Calculated properties

Within DFT (r2SCAN), the 13 O atoms (those within 4 Å of the defect) at an O vacancy (charge +2; the missing O was bonded to 1 In, 1 Ga and 2 Zn; nearest metals Zn at 1.8 Å, Zn at 1.8 Å, Ga at 2.7 Å, In at 3.0 Å and Zn at 3.0 Å) in amorphous InGaZnO4 (cooled at 3 K/ps) (remark: not checked against measurements; a learned potential made the glass; includes a lasting rearrangement of the glass; without the cell's charged background, about 0.2 eV higher per unit of positive charge) is found to have a mean initial-state O 1s core-level shift (CLS) in binding energy vs. the same atoms without the defect of 0.24 eV.